Simulation summary

Within r2SCAN with independent particles and HSE06's gap, In3GaP4 (P-43m) (gap: HSE06, wavelength: 589, thickness: 500) is found to have a spread of the absorption onset energy E_onset between polarisations of 0.00 eV, a linear absorption coefficient at a wavelength of 589 nm of 4.12 per μm, a photovoltaic efficiency limit for an absorber thickness of 500 nm of 28.5 % and a high-frequency dielectric constant ε_∞ in the independent-particle approximation of 9.15. ZrCuSiAs-type LaZnAsO (P4/nmm) (gap: HSE06, wavelength: 589, thickness: 500) was studied in r2SCAN with independent particles and HSE06's gap, where its spread of the absorption onset energy E_onset between polarisations equals 0.61 eV, its linear absorption coefficient at a wavelength of 589 nm equals 0.03 per μm, its photovoltaic efficiency limit for an absorber thickness of 500 nm equals 6.1 % and its high-frequency dielectric constant ε_∞ in the independent-particle approximation equals 8.64. Zn4Se3S (#215) (gap: G0W0, wavelength: 589, thickness: 500) was studied in r2SCAN with independent particles and G0W0's gap, where its spread of the absorption onset energy E_onset between polarisations equals 0.00 eV, its linear absorption coefficient at a wavelength of 589 nm equals 0.00 per μm, its photovoltaic efficiency limit for an absorber thickness of 500 nm equals 5.6 %, its high-frequency dielectric constant ε_∞ in the independent-particle approximation equals 5.64 and its Abbe value equals 14.2. Within r2SCAN with independent particles and HSE06's gap, InNbO3 (#148) (gap: HSE06, wavelength: 589, thickness: 500) is found to have a spread of the absorption onset energy E_onset between polarisations of 0.08 eV, a linear absorption coefficient at a wavelength of 589 nm of 0.47 per μm, a photovoltaic efficiency limit for an absorber thickness of 500 nm of 12.7 % and a high-frequency dielectric constant ε_∞ in the independent-particle approximation of 5.64. Within r2SCAN+rVV10 with independent particles and HSE06's gap, HgZn2Te3 (#9) (gap: HSE06, wavelength: 589, thickness: 500) is found to have a spread of the absorption onset energy E_onset between polarisations of 0.01 eV, a linear absorption coefficient at a wavelength of 589 nm of 5.29 per μm, a photovoltaic efficiency limit for an absorber thickness of 500 nm of 30.5 % and a high-frequency dielectric constant ε_∞ in the independent-particle approximation of 8.64. LiTlTi4(PO4)6 (#148) (gap: HSE06, wavelength: 589, thickness: 500) was studied in r2SCAN with independent particles and HSE06's gap, where its spread of the absorption onset energy E_onset between polarisations equals 0.04 eV, its linear absorption coefficient at a wavelength of 589 nm equals 0.00 per μm, its photovoltaic efficiency limit for an absorber thickness of 500 nm equals 0.1 %, its high-frequency dielectric constant ε_∞ in the independent-particle approximation equals 3.55 and its Abbe value equals 19.2. Within r2SCAN with independent particles and HSE06's gap, Cs2Ag2ZrTe4 (#21) (gap: HSE06, wavelength: 589, thickness: 500) is found to have a spread of the absorption onset energy E_onset between polarisations of 0.34 eV, a linear absorption coefficient at a wavelength of 589 nm of 0.00 per μm, a photovoltaic efficiency limit for an absorber thickness of 500 nm of 10.6 % and a high-frequency dielectric constant ε_∞ in the independent-particle approximation of 6.46. ScIn(BO3)2 (#148) (gap: HSE06, wavelength: 589, thickness: 500) was studied in r2SCAN with independent particles and HSE06's gap, where its spread of the absorption onset energy E_onset between polarisations equals 0.01 eV, its linear absorption coefficient at a wavelength of 589 nm equals 0.00 per μm, its photovoltaic efficiency limit for an absorber thickness of 500 nm equals 0.0 %, its high-frequency dielectric constant ε_∞ in the independent-particle approximation equals 3.31 and its Abbe value equals 50.8. Bi12FeTa3O28 (#1) (gap: HSE06, wavelength: 589, thickness: 500) was studied in r2SCAN with independent particles and HSE06's gap, where its spread of the absorption onset energy E_onset between polarisations equals 0.12 eV, its linear absorption coefficient at a wavelength of 589 nm equals 6.12 per μm, its photovoltaic efficiency limit for an absorber thickness of 500 nm equals 28.7 % and its high-frequency dielectric constant ε_∞ in the independent-particle approximation equals 7.02. Within r2SCAN with independent particles and HSE06's gap, CsCuO (#63) (gap: HSE06, wavelength: 589, thickness: 500) is found to have a spread of the absorption onset energy E_onset between polarisations of 1.04 eV, a linear absorption coefficient at a wavelength of 589 nm of 0.00 per μm, a photovoltaic efficiency limit for an absorber thickness of 500 nm of 12.6 % and a high-frequency dielectric constant ε_∞ in the independent-particle approximation of 3.51. Within r2SCAN+rVV10 with independent particles and HSE06's gap, Cd3TeS2 (#43) (gap: HSE06, wavelength: 589, thickness: 500) is found to have a spread of the absorption onset energy E_onset between polarisations of 0.13 eV, a linear absorption coefficient at a wavelength of 589 nm of 4.17 per μm, a photovoltaic efficiency limit for an absorber thickness of 500 nm of 26.1 % and a high-frequency dielectric constant ε_∞ in the independent-particle approximation of 6.06. Within r2SCAN+rVV10 with independent particles and HSE06's gap, BiCrSb14Te24 (#8) (gap: HSE06, wavelength: 589, thickness: 500) is found to have a spread of the absorption onset energy E_onset between polarisations of 0.02 eV, a linear absorption coefficient at a wavelength of 589 nm of 103.92 per μm, a photovoltaic efficiency limit for an absorber thickness of 500 nm of 10.3 % and a high-frequency dielectric constant ε_∞ in the independent-particle approximation of 33.24. GeSe2 (#137) (gap: HSE06, wavelength: 589, thickness: 500) was studied in r2SCAN with independent particles and HSE06's gap, where its spread of the absorption onset energy E_onset between polarisations equals 0.49 eV, its linear absorption coefficient at a wavelength of 589 nm equals 4.38 per μm, its photovoltaic efficiency limit for an absorber thickness of 500 nm equals 26.2 % and its high-frequency dielectric constant ε_∞ in the independent-particle approximation equals 7.85. Within r2SCAN+U+rVV10 with independent particles and HSE06's gap, CrMo7Br16Cl8 (Cm) (gap: HSE06, wavelength: 589, thickness: 500) is found to have a spread of the absorption onset energy E_onset between polarisations of 0.02 eV, a linear absorption coefficient at a wavelength of 589 nm of 0.00 per μm, a photovoltaic efficiency limit for an absorber thickness of 500 nm of 10.1 % and a high-frequency dielectric constant ε_∞ in the independent-particle approximation of 4.41. Re3Se4Cl (P-1) (gap: G0W0, wavelength: 589, thickness: 500) was studied in r2SCAN+rVV10 with independent particles and G0W0's gap, where its spread of the absorption onset energy E_onset between polarisations equals 0.12 eV, its linear absorption coefficient at a wavelength of 589 nm equals 0.00 per μm, its photovoltaic efficiency limit for an absorber thickness of 500 nm equals 17.9 % and its high-frequency dielectric constant ε_∞ in the independent-particle approximation equals 10.65. Within r2SCAN with independent particles and HSE06's gap, Ag3AsSe4 (#31) (gap: HSE06, wavelength: 589, thickness: 500) is found to have a spread of the absorption onset energy E_onset between polarisations of 0.41 eV, a linear absorption coefficient at a wavelength of 589 nm of 21.49 per μm, a photovoltaic efficiency limit for an absorber thickness of 500 nm of 26.7 % and a high-frequency dielectric constant ε_∞ in the independent-particle approximation of 9.53. BaCuSeF (#129) (gap: HSE06, wavelength: 589, thickness: 500) was studied in r2SCAN with independent particles and HSE06's gap, where its spread of the absorption onset energy E_onset between polarisations equals 0.56 eV, its linear absorption coefficient at a wavelength of 589 nm equals 0.00 per μm, its photovoltaic efficiency limit for an absorber thickness of 500 nm equals 7.0 % and its high-frequency dielectric constant ε_∞ in the independent-particle approximation equals 5.30. Hg3In2Se6 (#5) (gap: HSE06, wavelength: 589, thickness: 500) was studied in r2SCAN with independent particles and HSE06's gap, where its spread of the absorption onset energy E_onset between polarisations equals 0.10 eV, its linear absorption coefficient at a wavelength of 589 nm equals 8.46 per μm, its photovoltaic efficiency limit for an absorber thickness of 500 nm equals 29.5 % and its high-frequency dielectric constant ε_∞ in the independent-particle approximation equals 8.10. Within r2SCAN with independent particles and HSE06's gap, Mg4CdTe5 (#82) (gap: HSE06, wavelength: 589, thickness: 500) is found to have a spread of the absorption onset energy E_onset between polarisations of 0.00 eV, a linear absorption coefficient at a wavelength of 589 nm of 0.00 per μm, a photovoltaic efficiency limit for an absorber thickness of 500 nm of 4.7 %, a high-frequency dielectric constant ε_∞ in the independent-particle approximation of 5.47 and an Abbe value of 10.3. BaSr2O3 (#164) (gap: HSE06, wavelength: 589, thickness: 500) was studied in r2SCAN with independent particles and HSE06's gap, where its spread of the absorption onset energy E_onset between polarisations equals 0.02 eV, its linear absorption coefficient at a wavelength of 589 nm equals 0.00 per μm, its photovoltaic efficiency limit for an absorber thickness of 500 nm equals 0.0 %, its high-frequency dielectric constant ε_∞ in the independent-particle approximation equals 3.49 and its Abbe value equals 31.6. Within r2SCAN+U with independent particles and HSE06's gap, spinel CoFe2O4 (Fd-3m) (gap: HSE06, wavelength: 589, thickness: 500) is found to have a spread of the absorption onset energy E_onset between polarisations of 0.00 eV, a linear absorption coefficient at a wavelength of 589 nm of 0.00 per μm, a photovoltaic efficiency limit for an absorber thickness of 500 nm of 5.5 % and a high-frequency dielectric constant ε_∞ in the independent-particle approximation of 4.95. zircon-type ScVO4 (gap: G0W0, wavelength: 589, thickness: 500) was studied in r2SCAN with independent particles and G0W0's gap, where its spread of the absorption onset energy E_onset between polarisations equals 0.03 eV, its linear absorption coefficient at a wavelength of 589 nm equals 0.00 per μm, its photovoltaic efficiency limit for an absorber thickness of 500 nm equals 0.0 %, its high-frequency dielectric constant ε_∞ in the independent-particle approximation equals 4.44 and its Abbe value equals 29.9. Lu2MoO6 (#15) (gap: HSE06, wavelength: 589, thickness: 500) was studied in r2SCAN with independent particles and HSE06's gap, where its spread of the absorption onset energy E_onset between polarisations equals 0.06 eV, its linear absorption coefficient at a wavelength of 589 nm equals 0.00 per μm, its photovoltaic efficiency limit for an absorber thickness of 500 nm equals 0.5 %, its high-frequency dielectric constant ε_∞ in the independent-particle approximation equals 4.72 and its Abbe value equals 24.3. Within r2SCAN with independent particles and HSE06's gap, CuAu-ordered Ga2AsP (gap: HSE06, wavelength: 589, thickness: 500) is found to have a spread of the absorption onset energy E_onset between polarisations of 0.03 eV, a linear absorption coefficient at a wavelength of 589 nm of 1.56 per μm, a photovoltaic efficiency limit for an absorber thickness of 500 nm of 19.7 % and a high-frequency dielectric constant ε_∞ in the independent-particle approximation of 9.67.